## W (110), bare, tetrakis(dimethylamido)hafnium adsorbed on a full inhibitor layer of pyrrole (bound by pyrrole → C4H4N* + ½ H2; 4.7 per nm²), less one molecule per cell,, 1.48 nm² periodic slab, gas held at 10 Pa
transition-state theory on optB88-vdW//r²SCAN+rVV10 results
remark: not checked against measurements; with estimated vibrations
log10 θ_mol,eq (fractional, non-reactive) at 250 °C: -3.4

## amorphous SiO2 with 4.1 OH per nm², reaction O-[C3H9Si]* + HfCpCl3 → O-Hf(C5H5)Cl2* + [C3H9Si]Cl (HfCpCl3 = trichloro(cyclopentadienyl)hafnium) at a full inhibitor layer of (dimethylamino)trimethylsilane (bound by SiMe3(NMe2) + H* → SiC3H9* + C2H7N; 2.8 per nm²), 1.45 nm² cell, gas at 10 Pa
transition-state theory on optB88-vdW//r²SCAN+rVV10 results
remark: not checked against measurements; one patch of a glass that a learned potential made; the slab has a lower form; with estimated vibrations
Arrhenius activation energy for reaction from the adsorbed state (250 °C): 1.85 eV
log10 of the forward rate constant from the adsorbed state (s⁻¹) at 250 °C: -6.4
base-10 logarithm of the reverse rate coefficient in s⁻¹ at 250 °C: 0.9
log10 of the reaction probability at 250 °C: -17.9

## H at an interstitial site in amorphous In-Ga-Zn oxide (In:Ga:Zn = 2:3:1 at. ratio), N = 174 atoms, sample 2
HSE06 (relaxed in HSE06) + transition-state theory with r²SCAN prefactors results
remark: a learned potential made the glass; the activation energy is too high, to judge by measurements
common logarithm of the defect's diffusion coefficient in cm² s⁻¹, charge state +1, 100 °C: -22.2
common logarithm of the defect's diffusion coefficient in cm² s⁻¹, charge state +1, 200 °C: -17.8
common logarithm of the defect's diffusion coefficient in cm² s⁻¹, charge state +1, 300 °C: -14.9
common logarithm of the defect's diffusion coefficient in cm² s⁻¹, charge state +1, 400 °C: -12.9

## lone ruthenium adatom on monolayer MoS₂
DFT (PBEsol) results
remark: the same calculation in r2SCAN+rVV10 missed its lab check on barriers
adatom migration barrier for hopping in the most favorable direction: 1.028 eV

## HfF₄ (100), reaction Hf* + 4 F* + 3 Ga(NMe2)3(g) → Hf vacancy + HfF(NMe2)3(g) + 3 GaF(NMe2)2(g) at a top Hf atom (originally bonded to 6 F), surface area of 1.52 nm² per cell
r²SCAN+rVV10 results
remark: this method missed its lab check on which materials etch
ΔE_overall per atom removed: 4.89 eV

## monoclinic HfO2 in P21/c, C on O's site next to interstitial H, charge 0, spin 1/2, on the O site with 3 Hf at a mean 2.08 Å, about C1 symmetry, nucleus: Hf with 6 O at 2.03 to 2.27 Å and 1 C at 2.30 Å, 2.3 Å from the atom with the most spin
r²SCAN on HSE06 geometries results
remark: this charge is never the stable one; the isotropic part lacks core polarization
¹⁷⁷Hf Fermi contact hyperfine interaction: 52.6 MHz
¹⁷⁷Hf anisotropic hyperfine parameter b (A∥ = a + 2b): 5.57 MHz

## oxygen vacancy in amorphous In–Zn–O (In:Zn = 5:1), O site adjacent to 4 × In, average of 9 such sites
HSE06 hybrid DFT results
remark: a learned potential made the glass; not checked against measurements
minimum one-hop energy barrier for vacancy migration, charge +2: 0.63 eV

## polar orthorhombic (Pca21) ZrO2 with Sc on 6.25% of the cation sites, compensating vacancies on 1.56% of the O sites and uncompensated vacancies on 1.56% of the O sites, stress-free, one quasi-random Zr30Sc2O62 cell, uniform polarization reversal with oxygen crossing the cation planes, through Pbcm
r²SCAN+rVV10 results
remark: this method missed its lab check; real films switch at far lower fields
Ec,int from the path's maximum slope, forward direction: 13.9 MV/cm
Ec,int from the path's maximum slope, backward direction: 13.4 MV/cm

## AlH(CH₃)I(ads) → AlH(CH₃)(ads) + I(ads) on Al-terminated Al₃Ta(110)
rev-vdW-DF2 results
remark: this method puts whole depositions too far uphill
energy change of the surface reaction, each species adsorbed on its own: 0.31 eV

## amorphous In-Ga-Zn oxide (In:Ga:Zn = 3:1:1), O atom (bonded to 3 In and 1 Zn; 3.47 Å from the defect) at interstitial H (charge -1; as a hydroxyl; nearest metals In at 2.7 Å, In at 2.8 Å, In at 2.9 Å, In at 3.0 Å and Zn at 3.1 Å)
LAK on r²SCAN geometries results
remark: such values missed their lab check; a learned potential made the glass; metals trap two of the electrons, and in HSE06 such forms are almost never as stable as charge +1; includes a lasting rearrangement of the glass
¹⁷O quadrupolar coupling constant C_Q: 1.63 MHz

## w-ZnO:Be with Be at 8.33% of cation sites, (0001) layer biaxially strained by -2%, one Zn₄₄Be₄O₄₈ quasirandom cell, no configurational averaging
r²SCAN+rVV10 results
average Born effective charge of Zn perpendicular to the c axis: 2.04 e
Z*33(Zn), mean, with axis 3 along c: 2.14 e
average Born effective charge of Be perpendicular to the c axis: 1.94 e
Z*33(Be), mean, with axis 3 along c: 2.02 e
average Born effective charge of O perpendicular to the c axis: -2.03 e
Z*33(O), mean, with axis 3 along c: -2.13 e

## amorphous InGaZnO₄ with a low mass density of 4.75 g cm⁻³, In atom (bonded to 6 O at 2.03 to 2.28 Å), quenched, defect-free, sample ID 7
r²SCAN with semicore states results
remark: such values missed their lab check, which had only other elements; a learned potential made the glass
C_Q(¹¹⁵In): -181 MHz

## EtCOOH adsorbed on fluorinated α-Al2O3(0001), with 15.3 bridging F per nm², intact molecule, surface coverage 0.73 nm^-2
r²SCAN+rVV10 results
remark: not checked against measurements
adsorbate binding energy Eb (more negative = stronger binding): -0.37 eV

## polar orthorhombic (Pca21) HfO2 with Al on 12.5% of the cation sites and compensating vacancies on 3.12% of the O sites, (001) film at 0% biaxial strain, one quasi-random Hf28Al4O62 cell, single domain, axis 1 the long one and 3 along the polarization as counted from fluorite
DFT-LDA results
remark: not checked against measurements; a more distorted form of the stress-free polar phase is lower
piezoelectric coefficient e33: -2.00 C/m2
piezoelectric coefficient e31: -1.43 C/m2
piezoelectric coefficient e32: -1.43 C/m2
piezoelectric coefficient e15: -0.04 C/m2
piezoelectric coefficient e24: 0.60 C/m2

## TiSi2 in Fddd, In on Ti's site, with a the shortest axis and c the longest
DFT (PBEsol) results
remark: not checked against measurements
relative formation energy of In (most stable site = 0) under extreme Ti-rich conditions, at which a native defect forms at no energy cost: 3.33 eV
relative formation energy of In (most stable site = 0) under extreme Si-rich conditions, at which a native defect forms at no energy cost: 0.00 eV
defect formation energy relative to the lowest-energy In site, with chemical potentials halfway between their extremes: 0.68 eV

## gas-phase reaction AlMe2Cl → AlMeCl + Me
CCSD(T)//PBE0-D3(BJ) results
remark: not checked against measurements
bond dissociation enthalpy at 298 K: 345.3 kJ/mol

## reaction SiBr2I* → SiBr2* + I* on Si-terminated ZrSi2(021) (axes c < a < b)
harmonic transition-state theory on RPBE//rev-vdW-DF2 results
log10 k_fwd (s⁻¹) at 200 °C: 12.0
log10 k_fwd (s⁻¹) at 300 °C: 12.1
log10 k_fwd (s⁻¹) at 400 °C: 12.1
300 °C reverse rate constant per site at unit coverages, log10(k/s⁻¹): 3.2

## AlBrI₃/γ-TiAl(110) (Al-terminated)
r²SCAN+rVV10//rev-vdW-DF2 results
remark: the same calculation in rev-vdW-DF2 missed its lab check; the slab's lower magnetic state isn't used
formation energy relative to Al(s), HBr(g), HI(g) and H₂(g): -6.11 eV

## aqueous cleavage of the Si-N bond of Si(OPO(OH)2)(OH)2-NHSiH3 (a cluster model of nitride in phosphoric acid) by HF, 3 additional explicit water molecules, 1 M etchant, associative mechanism
PBE0-D3(BJ)/SMD//B3LYP-D4 results
remark: this method missed its lab check; ωB97M-V's Si-N barriers are far below those from measured etch rates
overall free-energy barrier ΔG‡ (25 °C, largest climb from the reactants or any earlier minimum): 32.5 kJ/mol
log₁₀(k_TST/s⁻¹) per bond (25 °C, [etchant] = 1 M): 7.1

## bare (100)-oriented copper surface, ordered monolayer of the phosphonic acid C12H27O3P (R-PO(OH)2 → RPO3* + H2, R = dodecyl)
rev-vdW-DF2 results
remark: not checked against measurements; a small difference, which magnifies errors
reaction energy per additional molecule as coverage goes from 3.94 to 4.51 nm⁻² (negative if favourable): 0.1 eV
reaction energy per additional molecule as coverage goes from 4.51 to 5.26 nm⁻² (negative if favourable): 2.7 eV

## gaseous CClI2, name: chlorodiiodomethyl radical
ωB97M-V//ωB97X-D3(BJ) results
C 2p weight in the excess-electron MO of the relaxed anion: 36 %
I 5p weight in the excess-electron MO of the relaxed anion: 32 %
C 2s weight in the excess-electron MO of the relaxed anion: 18 %
Cl 3p weight in the excess-electron MO of the relaxed anion: 11 %
rms radius of the anion orbital holding the extra electron after geometry relaxation: 2.1 Å

## C₆H₅NH₂ + SiF(OSiH₃)₃ → HF + Si(OSiH₃)₃(NHC₆H₅) transition state (gas phase), singlet path; second reactant: a molecular model of a fluoride; surface modeled: silica
ωB97X-D3(BJ) results
d(H–N) of the breaking bond: 1.07 Å
MBO of the breaking H–N bond: 0.78
d(Si–F) of the breaking bond: 2.40 Å
MBO of the breaking Si–F bond: 0.23
H···F separation in the nascent bond: 1.51 Å
Mayer bond order of the developing hydrogen–fluorine bond: 0.19

## Ge-substituted Pca2₁ Hf₀.₅Zr₀.₅O₂, 6.25% of cation sites, (001) layer biaxially strained by +1%, one Hf₁₅Zr₁₅Ge₂O₆₄ quasirandom cell, no configurational averaging
DFT (PBEsol) results
remark: not checked against measurements
cell parameter a: 5.320 Å
lattice constant b: 5.064 Å
lattice parameter c: 5.016 Å

## beta-silicon nitride, H substitutional on N, Wyckoff 2c, CN = 3 (Si), d_avg = 1.73 Å
DD-RSH-CAM results
d_min(H–Si), q = -3: 1.52 Å
H dopant offset from the lattice site at q = -3: 1.43 Å
d_min(H–Si), q = -4: 1.53 Å
H dopant offset from the lattice site at q = -4: 1.41 Å